HSE06 (relaxed in HSE06) + transition-state theory with r2SCAN prefactors predicts that an O vacancy in amorphous InGaZnO4 (cooled at 3 K/ps) (168-atom sample no. 4) (remark: a learned potential made the glass; not checked against measurements) has an activation energy of the defect's diffusivity (charge +2, 100 to 400 °C) of 2.19 eV and a log10 of the diffusivity's Arrhenius prefactor in cm²/s (charge +2, 100 to 400 °C) of 0.3.